Calculated properties

Compound; Space group; Case; Method; Result; measured
Y2SeBr3; Imm2; -; rev-vdW-DF2; volume 30 Å³ per atom; -
NiGeTe; P21/c; treated as non-magnetic; r²SCAN; energy of formation -0.2 eV per atom; -
Mg2TiO4; Pnma; -; DD-r²SCANH; calculated band gap 7.7 eV; -
V2OCl2; I4/mmm; -; r²SCAN+rVV10; volume 17 Å³ per atom; -
Mg5TeO6(TeO3)2; P3; -; r²SCAN+rVV10; "density 4.58 g/cm³; energy above competing phases 33 meV/atom; cohesive energy 4.68 eV/atom"; -
CaPb2TeO6; R-3; -; HSE06; "calculated least direct gap 4.34 eV; density 7.83 g/cm³"; CaPb2TeO6 (monoclinic): density = 7.888 g/cm³ (X-ray density)
CsGeF5; P63/m; -; PBE; energy of formation -2.6 eV per atom; -
LiLa3SnS7; P63; -; r²SCANh; calculated band gap 3.1 eV; band gap = 2.4 eV (hexagonal)
T2-MgAl2C2; P-3m1; -; diffusion Monte Carlo on cohesion (with LDA's fixed nodes, against r²SCAN); correction by diffusion Monte Carlo to the cohesive energy -0.09 eV per atom; -
Hf3B2N2; R-3m; -; PBE; "density 12.60 g/cm³; energy above competing phases 13 meV/atom; cohesive energy 7.41 eV/atom; states at Fermi level 0.22 per eV per atom"; -
Ca2BeIrO6; Pc; -; r²SCAN; "largest atomic moment 1.03 μB; magnetisation 0.00 T; lead of parallel spins over the best other order -38.9 meV per magnetic atom"; -
RbIn2SbO6; P1; -; r²SCAN; bulk modulus 52 GPa; -